Simulation summary

Within DFT-r2SCAN, RuNbN in P3m1 (remark: doubtful: it includes the strain energy of another functional's geometry) is found to have a ΔH$_f$ of -0.22 eV/atom. MgTiO3 in P4mm was studied in vdW-DF-C09, where its ΔH$_f$ equals -3.02 eV/atom. As measured, MgTiO3 (R-3) has a formation enthalpy of -1576.2 kJ/mol. Within DFT (LDA), tetragonal TaRe$_2$ in I4/mmm, No. 139 is found to have a ΔH$_f$ of -0.06 eV/atom. rhombohedral InAuSb$_2$ in R3m, No. 160 was studied in RPBE (remark: doubtful: it includes the strain energy of another functional's geometry), where its ΔH$_f$ equals 0.06 eV/atom. orthorhombic NbGe$_2$ in Pnma, No. 62 was studied in DFT-r2SCAN (remark: doubtful: it includes the strain energy of another functional's geometry), where its ΔH$_f$ equals -0.25 eV/atom. Experiment gives NbGe2 (P6222) a formation enthalpy of -20.8 kcal/mol (298 K). Within LAK, hexagonal BaPtSb in P$\bar{6}$m2, No. 187 (remark: doubtful: it includes the strain energy of another functional's geometry) is found to have a ΔH$_f$ of -1.06 eV/atom. Within DFT-PBEsol, cubic In$_2$Cu in Fm$\bar{3}$m, No. 225 is found to have a ΔH$_f$ of -0.03 eV/atom. Within vdW-DF, Rb2AgPO4 in P21/m (remark: doubtful: it includes the strain energy of another functional's geometry) is found to have a ΔH$_f$ of -1.90 eV/atom. HoRhNi2Ge2 in Cmmm was studied in DFT-PBE, where its ΔH$_f$ equals -0.62 eV/atom. NbSnBi in Cc was studied in SCAN (remark: doubtful: it includes the strain energy of another functional's geometry), where its ΔH$_f$ equals -0.08 eV/atom. Within PET-OMat-S+D3(BJ) (machine-learned potential), triclinic Cd$_4$AsPCl$_2$ in P1, No. 1 is found to have a ΔH$_f$ of -0.43 eV/atom. tetragonal RbCdSb in P4/nmm, No. 129 was studied in PET-OMAD-S (machine-learned potential), where its ΔH$_f$ equals -0.39 eV/atom. Within PBE+D3(BJ), rhombohedral AgBiSbI in R3m, No. 160 is found to have a ΔH$_f$ of -0.17 eV/atom. CoSb2O4 in P42/mbc was studied in DFT-PBE, where its ΔH$_f$ equals -1.14 eV/atom. Within DFT (LDA), HfTaSi4 in F222 is found to have a ΔH$_f$ of -0.58 eV/atom. hexagonal BaTaS$_3$ in P6$_3$/mmc, No. 194 was studied in r²SCAN+D3(BJ)-ATM (remark: doubtful: it includes the strain energy of another functional's geometry), where its ΔH$_f$ equals -1.84 eV/atom. Within DFT-PBE, orthorhombic TiGe$_2$O$_6$ in C222, No. 21 is found to have a ΔH$_f$ of -2.07 eV/atom. ZrCuSiAs in P4/nmm was studied in DFT-PBEsol, where its ΔH$_f$ equals -0.69 eV/atom. monoclinic Pt$_5$Te$_4$ in P2$_1$/c, No. 14 was studied in AM05 (remark: doubtful: it includes the strain energy of another functional's geometry), where its ΔH$_f$ equals -0.22 eV/atom. hexagonal CuSn$_4$As$_3$ in P$\bar{6}$m2, No. 187 was studied in DFT-PBEsol, where its ΔH$_f$ equals 0.13 eV/atom. Within DFT-PBE, ThCr2Si2-type BaPd$_2$As$_2$ (initial symmetry I4/mmm) is found to have a ΔH$_f$ of -0.80 eV/atom. monoclinic RbFeTi$_3$O$_8$ in Cm, No. 8 was studied in PBE+U, where its ΔH$_f$ equals -3.00 eV/atom. orthorhombic Ga$_2$B$_2$N$_3$P in Pmm2, No. 25 was studied in rSCAN (remark: doubtful: it includes the strain energy of another functional's geometry), where its ΔH$_f$ equals 0.03 eV/atom. rhombohedral In$_5$Sb$_3$Bi$_2$ in R3m, No. 160 was studied in PET-OMat-S (machine-learned potential), where its ΔH$_f$ equals -0.05 eV/atom. Within PET-MAD-S 1.6 (machine-learned potential), BaCaCd2Si2 in Pmm2 is found to have a ΔH$_f$ of -0.37 eV/atom. tetragonal CoRu$_3$AgCd$_3$ in P4mm, No. 99 was studied in DFT-r2SCAN (remark: doubtful: it includes the strain energy of another functional's geometry), where its ΔH$_f$ equals 0.32 eV/atom. SnPbSi6 in R3m was studied in LAK (remark: doubtful: it includes the strain energy of another functional's geometry), where its ΔH$_f$ equals 0.26 eV/atom. Within DFT-PBE, tetragonal ZrGeO$_4$ in P$\bar{4}$m2, No. 115 is found to have a ΔH$_f$ of -2.24 eV/atom. trigonal Ti$_4$In$_2$BO in P$\bar{3}$m1, No. 164 was studied in AM05 (remark: doubtful: it includes the strain energy of another functional's geometry), where its ΔH$_f$ equals -0.93 eV/atom. trigonal RuCoNiSi$_6$ in P3m1, No. 156 was studied in PW91, where its ΔH$_f$ equals -0.34 eV/atom. tetragonal SiO$_2$ in I$\bar{4}$, No. 82 was studied in PBEsol+D3(BJ), where its ΔH$_f$ equals -2.88 eV/atom. Experiment gives SiO2 (phase not stated) a formation enthalpy of -911 kJ/mol. Nb4AsP3 in C2 was studied in DFT-PBEsol, where its ΔH$_f$ equals -1.01 eV/atom.